First-principles data

According to TASK, lithium chromium chloride (Li₂CrCl₄) (C2/c) (remark: not the ground state) has a calculated maximum bandgap in the neighbourhood of the Fermi energy of 2.543 eV and a calculated energy of the lowest unoccupied state relative to the highest occupied state of 1.056 eV.
At the DD-RSH-CAM level, magnesium lead fluoride (MgPbF₆) (R3̄) (remark: doubtful) shows a calculated maximum bandgap in the neighbourhood of the Fermi energy of 9.314 eV.
At the HSE06 hybrid DFT level, Cd-site Re in rhombohedral CdSnO₃ (1 in every 8 substituted) (remark: doubtful: the moment doesn't fit the electron count, so bands are partly filled on this k-mesh) shows a calculated maximum bandgap in the neighbourhood of the Fermi energy of 1.486 eV, a calculated energy of the lowest unoccupied state relative to the highest occupied state of 0.000 eV, a total spin magnetic moment of the cell of 2.75 μ_B and a maximum local spin moment of 2.470 μ_B. In the lab, undoped CdSnO3 (ilmenite, R-3) shows a band gap of 3.07 eV.
At the HSE06 hybrid DFT level, rubidium silver sulfide (Rb₂Ag₄S₃) (C2/m) shows a calculated maximum bandgap in the neighbourhood of the Fermi energy of 1.012 eV and a calculated energy of the lowest unoccupied state relative to the highest occupied state of 1.012 eV.
According to optB86b-vdW, Hf-site Zr in lutetium scandium hafnium oxide (LuScHfO₅) (Cmc2₁) (1 in every 4 substituted) has a calculated maximum bandgap in the neighbourhood of the Fermi energy of 4.555 eV and a calculated energy of the lowest unoccupied state relative to the highest occupied state of 4.555 eV.
According to optB86b-vdW, Se-site Te (4-fold site) in copper bismuth selenide (CuBiSe₂) (Pnma) (1 in every 16 substituted) has a calculated maximum bandgap in the neighbourhood of the Fermi energy of 0.354 eV and a calculated energy of the lowest unoccupied state relative to the highest occupied state of 0.354 eV.
At the HSE06 hybrid DFT level, the neutral As vacancy in rubidium potassium copper arsenide (RbK₂Cu₃As₂) (R3̄m) (32-site supercell) shows a calculated maximum bandgap in the neighbourhood of the Fermi energy of 1.189 eV, a calculated energy of the lowest unoccupied state relative to the highest occupied state of 0.165 eV, a total spin magnetic moment of the cell of 1 μ_B and a maximum local spin moment of 0.037 μ_B.
According to rev-vdW-DF2, K₂MgC₂O₆ (R3̄m) has a calculated maximum bandgap in the neighbourhood of the Fermi energy of 4.144 eV and a calculated energy of the lowest unoccupied state relative to the highest occupied state of 4.144 eV.
According to r2SCAN+D3(BJ), a neutral Li interstitial in CsKSeF6 (P312) (27-atom cell) has a calculated maximum bandgap in the neighbourhood of the Fermi energy of 2.816 eV and a calculated energy of the lowest unoccupied state relative to the highest occupied state of 0.018 eV.
At the r2SCAN+D3(BJ)-ATM level, scheelite-type ZrGeO₄ shows a calculated maximum bandgap in the neighbourhood of the Fermi energy of 4.623 eV and a calculated energy of the lowest unoccupied state relative to the highest occupied state of 4.623 eV.
According to HSE06 hybrid DFT, Ga-site In in Ga₂Al₂AsSb₃ (P4̄m2) (1 in every 8 substituted) has a calculated maximum bandgap in the neighbourhood of the Fermi energy of 1.081 eV and a calculated energy of the lowest unoccupied state relative to the highest occupied state of 1.081 eV.
At the SCAN0 level, Sb-site As (next to 2 Al and 2 Ga) in GaAl₄P₂Sb₃ (Cm) (1 in every 9 substituted) shows a calculated maximum bandgap in the neighbourhood of the Fermi energy of 2.094 eV and a calculated energy of the lowest unoccupied state relative to the highest occupied state of 2.094 eV.
At the HSE06 hybrid DFT level, the neutral Cs vacancy in cesium copper cadmium selenide (CsCuCdSe₂) (C2/m) (30-site supercell) shows a calculated maximum bandgap in the neighbourhood of the Fermi energy of 2.555 eV and a calculated energy of the lowest unoccupied state relative to the highest occupied state of 0.000 eV.
According to r2SCAN+rVV10, neutral interstitial Li in indium gallium aluminum phosphide (In₆GaAlP₈) (R3m) (48-site supercell) (remark: doubtful) has a calculated maximum bandgap in the neighbourhood of the Fermi energy of 0.782 eV.
According to HSE06 hybrid DFT, a neutral Sb-on-Mg antisite defect (site 2 of 2) in Mg₂ScSbO₆ (R3) (40-site supercell) has a calculated maximum bandgap in the neighbourhood of the Fermi energy of 3.284 eV and a calculated energy of the lowest unoccupied state relative to the highest occupied state of 0.000 eV.
At the HSE06 hybrid DFT level, the neutral Te vacancy in Mo₂SSe₂Te (Pmn2₁) (24-site supercell) shows a calculated maximum bandgap in the neighbourhood of the Fermi energy of 0.514 eV and a calculated energy of the lowest unoccupied state relative to the highest occupied state of 0.514 eV.
At the HSE06 hybrid DFT level, a neutral S vacancy (site 2 of 5) in MgZn7S5Se3 (Cm) (32-atom cell) shows a calculated maximum bandgap in the neighbourhood of the Fermi energy of 2.412 eV and a calculated energy of the lowest unoccupied state relative to the highest occupied state of 2.412 eV.
According to GGA-PBEsol, O-site S (site 1 of 4) in monoclinic AlNbO₄ (1 in every 32 substituted) has a calculated maximum bandgap in the neighbourhood of the Fermi energy of 2.752 eV and a calculated energy of the lowest unoccupied state relative to the highest occupied state of 2.752 eV.
At the optB86b-vdW level, O-site Se (site 3 of 3) in alpha-MoO₃ (Pnma) (4.17% Se-doped) (remark: doubtful: the cells may differ in a second way, such as a distortion that only some of them made, so their differences needn't come from the stated change) shows a calculated maximum bandgap in the neighbourhood of the Fermi energy of 0.862 eV and a calculated energy of the lowest unoccupied state relative to the highest occupied state of 0.862 eV. In experiments on undoped MoO3 (α, orthorhombic, Pnma), the optical gap is 3.1 eV (powder, 298 K, approximate, UV-Vis diffuse reflectance).
At the HSE06 hybrid DFT level, Sr-site Na in Li-Sr-Bi compound LiSrBi (Pnma) (1 in every 8 substituted) shows a calculated maximum bandgap in the neighbourhood of the Fermi energy of 1.049 eV and a calculated energy of the lowest unoccupied state relative to the highest occupied state of 0.000 eV.
At the PBE0 level, a neutral Ga-on-In antisite defect (site 1 of 2) in scandium indium gallium nitride (Sc₂In₃GaN₆) (C2/m) (36-site supercell) shows a calculated maximum bandgap in the neighbourhood of the Fermi energy of 2.228 eV and a calculated energy of the lowest unoccupied state relative to the highest occupied state of 2.228 eV.
According to WC, potassium phosphide (K₂P₃) (Fmmm) (remark: doubtful) has a calculated maximum bandgap in the neighbourhood of the Fermi energy of 0.806 eV.
At the DFT-LDA level, spinel Si₃N₄ shows a calculated maximum bandgap in the neighbourhood of the Fermi energy of 3.313 eV and a calculated energy of the lowest unoccupied state relative to the highest occupied state of 3.313 eV. Measurements on it find a band gap of 4.8 eV (c (cubic)).
According to HSE06 hybrid DFT, strontium iridium oxide (Sr₄IrO₆) (R3̄c) has a calculated maximum bandgap in the neighbourhood of the Fermi energy of 2.333 eV, a calculated energy of the lowest unoccupied state relative to the highest occupied state of 1.102 eV and a maximum local spin moment of 0.696 μ_B.